When TiRu3Al2 (P4/mmm, #123) is calculated with r2SCAN, the resistivity times mean free path along worst axis is 8.72 ×10⁻¹⁶ Ω m².
We ran r2SCAN on ordered SrPd2As0.5P1.5 (P-4m2, #115) and found that its resistivity times mean free path along worst axis is 45.9 ×10⁻¹⁶ Ω m².
We ran r2SCAN on Gd2OsIrP2O2 (P-4m2, #115) and found that its resistivity times mean free path along worst axis is 997 ×10⁻¹⁶ Ω m².
When WRh2 (Pnma, #62) is calculated with r2SCAN, the resistivity times mean free path along worst axis is 19.9 ×10⁻¹⁶ Ω m².
We ran r2SCAN on BaMgIn2 (R-3m, #166) and found that its resistivity times mean free path along worst axis is 28.7 ×10⁻¹⁶ Ω m².
When MgAgBi (R3m, #160) is calculated with r2SCAN+rVV10, the resistivity times mean free path along worst axis is 33.8 ×10⁻¹⁶ Ω m².
We ran r2SCAN on La2Cu4AuSi3 (P-4m2, #115) and found that its resistivity times mean free path along worst axis is 25.9 ×10⁻¹⁶ Ω m².
We ran r2SCAN on MgPt7Bi2P2 (I4/mmm) and found that its resistivity times mean free path along worst axis is 26.8 ×10⁻¹⁶ Ω m².